Calculated properties

Formula; Space group; System; Theory; Remark; Energy of formation [eV per atom]
Al3 Ru2; I4/mmm; -; DFT (LDA); doubtful: it includes the strain energy of another functional's geometry; -0.68
C1 Hf1 N5 Zr5; Cm; -; DFT-PBEsol; -; -1.83
Br1 Cl2 Na3; P6̄m2; -; LAK; doubtful: it includes the strain energy of another functional's geometry; -2.04
ordered Sn₀.₅Si₀.₂₅Ge₀.₂₅S₂; -; isolated sheet; DFT-PBE; -; -0.33
MoSeTe; Pnma; sheet, 1 layer; PET-OMat-S+D3(BJ) (machine-learned potential); -; -0.36
Ga6 N5 P1; P3m1; -; DFT (LDA); doubtful: it includes the strain energy of another functional's geometry; -0.52
C1 N2 Nb3; Amm2; -; DFT (LDA); doubtful: it includes the strain energy of another functional's geometry; -1.14
ordered Cd₀.₅Hg₀.₅Te; P3m1; -; PBE+rVV10L; doubtful: it includes the strain energy of another functional's geometry; -0.24
Pb3 S1 Se1 Sn2 Te3; C2; -; DFT-PBE; doubtful: it includes the strain energy of another functional's geometry; -0.37
Fe7 Ni2 W1; Amm2; -; DFT-PBEsol; -; 0.03
ordered AgTiSi₀.₅Ge₀.₅; Pmn2₁; -; DFT-r2SCAN; -; -0.25
ordered Rb₀.₅K₀.₅Cl; P4/mmm; -; MACE-MPA-0 (machine-learned potential); -; -2.04